Sr2CaAu (space group Pnma), (110) surface, 9.4 Å film; N12-SX; electron work function 2.44 eV
MoSn5 (space group No. 140); HSE06 (remark: doubtful: it includes the strain energy of another functional's geometry); E_f 0.06 eV per atom
ZnGaAlSe3Te (space group P1), neutral Al-on-Zn antisite, 35-atom cell; PBEsol; computed largest energy gap near the Fermi level 1.470 eV; computed HOMO-LUMO energy gap ΔEHL 0.000 eV
Cd5Zn3Se8 (space group No. 156); rev-vdW-DF2; computed largest energy gap near the Fermi level 0.505 eV; computed HOMO-LUMO energy gap ΔEHL 0.505 eV
tetragonal manganese mononitride, Co on the Mn site (Co(Mn)), 1 of 16 replaced; r2SCAN; DOS within ~0.4 eV of EF 0.298 states/eV per atom; spin polarization around the Fermi energy -0.72 %; net spin magnetisation per cell 2.416 μ_B; largest local magnetic moment (spin contribution) 3.429 μ_B
TiMoS2Se2 (space group No. 156), neutral vacant Mo site (Vac(Mo)), 24-site supercell, all Δμ = 0 relative to the elemental phases; PET-MAD-S 1.6 (machine-learned potential) (remark: doubtful: it includes the strain energy of another functional's geometry); energy of formation 5.24 eV
Sr2YCu3O6, (101)-cut slab, approximately 11 Å thick, indexed in the ordered unit cell, with Au on the outermost Cu sites; HSE06; total magnetic moment per atom 0.07 Bohr magnetons per atom
In3Al2As4Sb(010) surface (space group No. 44), 8.5-Å-thick slab; PBEsol; VBM depth below vacuum 4.75 eV
Ba2AlSnAs (space group No. 11); SCAN (remark: doubtful: it includes the strain energy of another functional's geometry); E_f -0.87 eV per atom
Y4N3(11-20) surface (space group No. 166), 6.9-Å-thick slab; r2SCAN+D3(BJ)-ATM; electron work function 3.02 eV
RhGe4 (space group No. 152); PET-OMat-S (machine-learned potential); E_f -0.18 eV per atom
Cd5S4Se(100) surface (space group No. 82), 9.3-Å-thick slab; PBEsol; surface energy per unit area 0.76 J/m²